Computed values

| Compound | Space group | Functional | Cross-section at the first peak of the Li K edge by the Bethe-Salpeter equation [Mb] |
|---|---|---|---|
| K2LiAlH6 | Fm-3m | the Bethe-Salpeter equation for an X-ray absorption spectrum (on r2SCAN's bands) | 12.77 |